Q: What does PBEsol give for a neutral Mo-on-Nb antisite (next to 6 Nb and 2 W) in TaNb3W3Mo (R3m) (32-atom cell)?
A: The density of states within about 0.4 eV of the Fermi level is 0.645 states/eV per atom.

Task: estimate the HSE06 result for Zr replacing Y (Zr(Y)) (next to 3 As, 2 Bi and 1 Se) in BiY₄As₂Se (P2/m) (1 of 16 replaced).
Answer: density of states within about 0.4 eV of the Fermi level 0.256 states/eV per atom

Task: estimate the PBEsol result for C replacing Si (C(Si)) in WHfSi (Pnma) (1 of 8 replaced).
Answer: density of states within about 0.4 eV of the Fermi level 0.410 states/eV per atom

Task: estimate the r²SCAN result for a neutral Zr vacancy (V(Zr)) (7-fold site) in Sn₃AlZr₅ (P6₃/mcm) (36-atom host supercell).
Answer: density of states within about 0.4 eV of the Fermi level 0.659 states/eV per atom

Task: estimate the HSE06 result for Ru replacing Fe (Ru(Fe)) in RhFe₄Ta (F4̄3m) (1 of 16 replaced).
Answer: density of states within about 0.4 eV of the Fermi level 0.519 states/eV per atom, spin polarisation near the Fermi level -36.90 %, net spin moment of the cell 41.51 μB and largest spin moment on one atom 2.935 μB

Q: What does vdW-DF2 give for La2Ni4AuSb3 (P-4m2)?
A: The density of states within about 0.4 eV of the Fermi level is 0.598 states/eV per atom.

Task: estimate the HSE06 result for Ge replacing Ga (Ge(Ga)) in GaHf₅ (Cmmm) (1 of 6 replaced).
Answer: density of states within about 0.4 eV of the Fermi level 0.773 states/eV per atom

Task: estimate the r²SCAN result for PtPd2Ag3 (P-3m1) (remark: doubtful).
Answer: density of states within about 0.4 eV of the Fermi level 0.570 states/eV per atom

Task: estimate the LDA+U result for Zr replacing Pa (Zr(Pa)) in PaO₂ (protactinium dioxide) (Fm3̄m) (1 of 8 replaced).
Answer: density of states within about 0.4 eV of the Fermi level 0.937 states/eV per atom

Q: What does HSE06 give for ζ-Sn₃Cu₁₀ (P6₃/m)?
A: The density of states within about 0.4 eV of the Fermi level is 0.175 states/eV per atom.

Task: estimate the PBEsol result for a neutral Pt antisite on the Rh site (Pt(Rh)) (site 2 of 3) in PtRh₆Mn (Pmmm) (32-atom host supercell).
Answer: density of states within about 0.4 eV of the Fermi level 1.315 states/eV per atom, spin polarisation near the Fermi level 0.14 %, net spin moment of the cell 0.421 μB and largest spin moment on one atom 2.778 μB

Task: estimate the HISS result for Zn replacing Au (Zn(Au)) (site 2 of 4) in Sn₅Cu₂AgAu₄ (P3m1) (1 of 12 replaced).
Answer: density of states within about 0.4 eV of the Fermi level 0.311 states/eV per atom

Q: What does r²SCAN give for Al₆Ir₅ (C2/m)?
A: The density of states within about 0.4 eV of the Fermi level is 0.237 states/eV per atom.

Q: What does PBEsol give for MgCu2O3 (Pmmn)?
A: The density of states within about 0.4 eV of the Fermi level is 0.351 states/eV per atom.

Task: estimate the TM result for neutral interstitial O (Oᵢ) in Zr₂HfC₂N (P3m1) (24-atom host supercell).
Answer: density of states within about 0.4 eV of the Fermi level 0.158 states/eV per atom

Task: estimate the r²SCAN result for SnCd₄Ge₃As₈ (I4̄m2).
Answer: density of states within about 0.4 eV of the Fermi level 0.174 states/eV per atom and energy of mixing from CdGeAs2 and CdSnAs2 in the P-4m2 structure 4.834 meV/atom